the aqueous cleavage of the Ge-Si bond of GeH3-SiH3 (a cluster model of SiGe) by NH2O⁻, 3 further explicit waters, etchant at 1 mol/L, direct path with no adduct | DLPNO-CCSD(T)/CBS//B3LYP-D4 plus ωB97M-V/SMD solvation (remark: this method missed its lab check; the change with temperature is unreliable; ωB97M-V's barriers for Ge and SiGe are far above those from measured etch rates) | log10 of the pseudo-first-order Eyring rate constant per bond in s⁻¹ at 80 °C and 1 mol/L etchant: -7.6
gas-phase abstraction MoH2(EtCp)2 + OH → MoH2(cyclo[C(CHCH3)CHCHCHCH])(EtCp) + H2O | ωB97X-D3(BJ) | S(products) − S(reactants) at 298 K and 1 bar: 15.9 J/(mol K) | ΣZPE(products) − ΣZPE(reactants): -4.3 kJ mol⁻¹
zinc-blende CdTe [F-43m, no. 216], Ge replacing Te | DD-RSH-CAM | nearest-neighbor Ge-Cd distance (charge state -1): 2.56 Å | germanium displacement from the lattice site in the -1 charge state: 0.14 Å | nearest-neighbor Ge-Cd distance (charge state -2): 2.53 Å | germanium displacement from the lattice site in the -2 charge state: 0.06 Å
antipolar orthorhombic (Pbca) HfO2 with Al on 12.5% of the cation sites and W on 6.25% of the cation sites, stress-free, one quasi-random Hf26Al4W2O64 cell | DFT (PBEsol) (remark: not checked against measurements) | minimum pseudocubic lattice parameter: 4.944 Å | middle pseudocubic lattice parameter: 5.003 Å | longest pseudocubic axis: 5.171 Å
a-InGaZnO (In:Ga:Zn = 2:1:3), O atom (bonded to 1 Ga and 2 Zn; to 1 Ga and 3 Zn without the defect; 1.62 Å from the defect) at interstitial H (charge -1; as a hydroxyl; nearest metals Zn at 2.4 Å, Ga at 2.5 Å, Ga at 2.5 Å, Ga at 2.6 Å and Zn at 3.3 Å) | r2SCAN meta-GGA (remark: not checked against measurements; a learned potential made the glass; metals trap two of the electrons, and in HSE06 such forms are almost never as stable as charge +1; includes a lasting rearrangement of the glass; without the cell's charged background, about 0.2 eV higher per unit of positive charge; with the core hole its sign may differ) | initial-state oxygen 1s core-electron binding energy minus its mean value in the film without defects: 0.03 eV | ΔEB(O 1s, initial state) with respect to the same site in the defect-free cell: -0.26 eV
W(100) surface carrying 5.0 adsorbed fluorine atoms per nm², with no termination before adsorption, 0.80 nm² cell | r²SCAN+rVV10 (remark: from a provisional projection; r2SCAN+rVV10's magnetism here may be an artefact) | ICOHP_avg,before of retained W–W back bonds for surface W that ends up bonded to 1 added F: -2.53 eV | avg. ICOHP (W–W back bonds, intact), after modification, surface W bound to 1 added F: -1.93 eV
(100) slab in vacuum with 8 cation layers cleaved from bulk rock-salt ZnO (space group Fm-3m), 2×2 cell, with 2 HF taken up on each face per 36 Å² cell | one-shot HSE06 on r²SCAN+rVV10 orbitals and geometries (remark: not checked against measurements) | surface energy σ (mean of both faces, relative to the crystal and free HF at 0 K): -0.56 J/m² | total energy referenced to the bulk P63mc wurtzite crystal and isolated HF molecules (T = 0 K): 177.4 meV per cation | energy difference between the parent bulk and wurtzite (P63mc), parent minus wurtzite: 256.7 meV per cation | mean HF uptake energy per molecule, relative to the adsorbate-free film (negative if downhill): -1.377 eV
GaN (P63mc) with Sn on 2.78% of the N sites (1.2×10²¹ cm⁻³), periodic array of neutral dopants, at the undoped r2SCAN lattice, no spin-orbit coupling | TASK on r²SCAN geometries (remark: not checked against measurements) | calculated ⟨E⟩ − Ev of the majority-spin impurity band in the bandgap: 1.43 eV | calculated bottom of the majority-spin impurity band in the band gap, measured from the valence band maximum: 1.01 eV | calculated highest energy of the dopant-induced gap band in the majority spin channel with respect to the VBM: 1.87 eV | in-gap impurity band filling (majority spin): 100 % | proportion of the impurity-induced majority-spin gap states residing on tin: 34 % | projection of the spin-up (majority) in-gap impurity band onto the atoms adjacent to Sn: 23 %
amorphous Ga-Zn oxide (Ga:Zn = 1:2), H atom (neighbours Zn at 1.58 Å (which has 3 O), Zn at 1.96 Å (4 O); nearest O at 2.61 and 2.62 Å) at interstitial H (charge -1; as H on metal; nearest metals Zn at 1.6 Å, Zn at 2.0 Å, Zn at 2.7 Å, Zn at 2.9 Å and Zn at 3.0 Å) | LAK on r²SCAN geometries (remark: such values missed their lab check, which had only other elements; a learned potential made the glass; usually not the lowest form at this charge; includes a lasting rearrangement of the glass) | ²H NMR quadrupolar coupling parameter C_Q: 0.058 MHz | quadrupole asymmetry parameter η: 0.43
protonolysis reaction InCl3(g) + PH3(g) → In(PH2)Cl2(g) + HCl(g) | ωB97M-V//ωB97X-D3(BJ) | reaction enthalpy ΔHr (298 K): 37.6 kJ mol⁻¹ | molar Gibbs energy change on reaction at 100 °C and a pressure of 1 bar: 33.7 kJ mol⁻¹ | molar Gibbs energy change on reaction at 200 °C and a pressure of 1 bar: 32.6 kJ mol⁻¹ | molar Gibbs energy change on reaction at 300 °C and a pressure of 1 bar: 31.4 kJ mol⁻¹ | molar Gibbs energy change on reaction at 400 °C and a pressure of 1 bar: 30.1 kJ mol⁻¹
gaseous In(NH3), name: ammineindium | binary-encounter-Bethe (BEB) theory on G0W0 levels//ωB97X-D3(BJ) (remark: not checked against measurements) | E(σ_max) for electron-impact ionization: 58 eV
amorphous InGaZnO4 with 6.9 OH per nm², band of the rock of CH3 bonded to C (the 2nd highest in wavenumber of 4 such; one mode per cell) at the reacting site before the step O-AlMe(OiPr)* + H2O → O-Al(OH)(OiPr)* + CH4 (earlier: AlMe2(OiPr) monomer binds at O-H and loses Me as CH4), 1.2 nm² cell | rev-vdW-DF2 (remark: such values missed their lab check in r2SCAN+rVV10; one small patch, and a learned potential made the glass) | ν̃_harm: 1097 cm^-1
a-In-Ga-Zn-O (In:Ga:Zn = 4:1:1) containing an H_i defect, charge +1, as a hydroxyl whose O is bonded to Ga at 2.12 Å, In at 2.19 Å, In at 2.29 Å, with the next O 1.74 Å from H | r2SCAN meta-GGA (remark: a learned potential made the glass; this method's wavenumbers just missed their lab check) | harmonic O-H stretching frequency: 3297 cm^-1 | oxygen–hydrogen bond length: 0.986 Å | Bader atomic charge of H: 0.63 e
unfunctionalized (0001) face of hexagonal La2O3, C atom (in C5H7O2; bonded to 3 H and C; one of 2 alike) of reacted acetylacetone (enol) (split into C5H7O2 (on La) and H (on O)), coverage 0.83 per nm² | r²SCAN ΔSCF on r²SCAN+rVV10 geometries (remark: not checked against measurements; other products may be lower) | initial-state part of the C 1s shift (relative to C bonded to 3 H and C in gaseous Hacac, a mean over 2 such atoms): 0.06 eV
amorphous In-Ga-Zn oxide (In:Ga:Zn = 1:3:6), Ga atom (bonded to 4 O; 2.89 Å from the defect) at an O vacancy holding two H (charge +2; as one H on metal and a hydroxyl; the missing O was bonded to 2 Ga and 1 Zn; nearest metals Ga at 1.8 Å, Ga at 1.9 Å, Zn at 2.6 Å, Zn at 3.2 Å and Ga at 3.4 Å) | LAK on r²SCAN geometries (remark: such values missed their lab check; a learned potential made the glass) | nuclear quadrupole coupling constant C_Q of ⁷¹Ga: 20.2 MHz
an In vacancy with added H near the interface of amorphous HfO2 on amorphous In2O3, 0.8 Å into the amorphous In2O3 from interface 1 | HSE06 hybrid DFT (remark: one site in one model; the glass itself may hold the carrier; involves a charge at which the stack's own anions bond to each other; this method missed its lab check) | Fermi level above the amorphous In2O3 VBM at which charge states +2 and -1 have equal formation energy: 1.38 eV | Fermi level above the amorphous In2O3 VBM at which charge states +2 and -2 have equal formation energy: 1.32 eV
zircon-type HfSiO4, Ge replacing Hf, net spin 1 μB at charge +1 and 0 μB at charge 0 | HSE06 hybrid DFT | (+/0) thermodynamic transition level above the valence band edge: 0.52 eV | (+/0) thermodynamic transition level below the conduction band edge: 6.73 eV
bare rutile TiO2(110), surface Ti atom (bonded to 5 O, and to N of the adsorbate; 1.2 Å below the adsorbate-free surface's top heavy atom; one of 2 alike) beside the adsorbed product of the step N2H4 → NHNH2* + H* (N2H4 dissociates at a bond to H), coverage 0.87 per nm² | r²SCAN ΔSCF on r²SCAN+rVV10 geometries (remark: the product may have lower forms; less sure for a transition metal in a compound) | titanium 2p3/2 core-electron binding energy shift (ΔCEBE) from the same level in the substrate: -0.13 eV | Ti 2p3/2 CLS in the initial-state approximation, relative to the substrate peak: -0.15 eV | Ti 2p3/2 final-state shift vs. the substrate line: 0.02 eV
MgZnO2 [Pmc2_1, no. 26], Al replacing Mg, an ordered alloy, with the pure elements as reservoirs | r²SCAN with HSE06 band edges (remark: not checked against measurements) | formation energy (EF = Eg/2): -2.06 eV | equilibrium charge state for a mid-gap Fermi level: 1 e
a-InGaZnO (In:Ga:Zn = 3:2:1), In atom (with a share of the trapped electrons; neighbours O at 2.12, 2.18, 2.26 and 2.45 Å; nearest metal Ga at 3.10 Å; 1.76 Å from the defect) at an O vacancy (charge 0; the missing O was bonded to 2 In and 1 Ga; nearest metals In at 1.5 Å, In at 1.8 Å, Ga at 2.2 Å, In at 3.6 Å and Ga at 3.7 Å) | r2SCAN meta-GGA (remark: a learned potential made the glass; the structure isn't a minimum in HSE06) | number of s electrons gained within the atom's sphere on introducing the defect: 0.13
alpha-Al2O3 [R-3c], Ir on Al's site, charge +3, spin 3/2, about C3 symmetry, nucleus: Ir with 6 O at 1.87 to 1.94 Å, part of the defect and with the most spin | HSE06 hybrid DFT (remark: transition-metal guests' couplings missed their lab check; much of the isotropic part may be the PAW potential's error; the PAW potential made test molecules' isotropic parts too large; the orbital term is left out, and may be large; the isotropic part lacks core polarization; in a test radical the isotropic part was over 25% off the all-electron value) | smallest-magnitude principal value of the ¹⁹³Ir hyperfine tensor: -71.6 MHz | principal ¹⁹³Ir hyperfine coupling constant (second largest in magnitude): -71.6 MHz | largest-magnitude principal value of the ¹⁹³Ir hyperfine tensor: -71.6 MHz
InF3(01-12), ligand transfer F* + BCl3 → Cl* + BFCl2, which hands Cl to a top In atom (originally bonded to 6 F), 1.17 nm² cell | rev-vdW-DF2//r²SCAN+rVV10 (remark: not checked against measurements) | ΔE of the deepest bound state found vs. the separated reactants: -1.97 eV | ΔE from the most strongly bound state found to the isolated products: 1.06 eV
H_i near the Al2O3/InP(001) interface with In termination, 1.7 Å into the InP from interface 2, the lower cation-terminated (001) face of InP against Al2O3, bonded to 1 P at charge +1, bonded to 1 P at charge -1 | TASK (remark: one site in one model; its depth differs with its charge; the same calculation in HSE06 missed its lab check) | Fermi level position above the InP VBM where the stable charge state changes between +1 and -1: 1.31 eV
gaseous ZnEt(nPr), name: ethyl(propyl)zinc | G0W0@ωB97X-D3(BJ)//ωB97X-D3(BJ) (remark: not checked against measurements) | electron binding energy of occupied level 2, numbered downward from the highest with degenerate levels taken together: 10.6 eV | electron binding energy of occupied level 3, numbered downward from the highest with degenerate levels taken together: 11.9 eV | electron binding energy of occupied level 4, numbered downward from the highest with degenerate levels taken together: 11.9 eV | electron binding energy of occupied level 5, numbered downward from the highest with degenerate levels taken together: 12.2 eV | electron binding energy of occupied level 6, numbered downward from the highest with degenerate levels taken together: 12.7 eV | electron binding energy of occupied level 7, numbered downward from the highest with degenerate levels taken together: 13.6 eV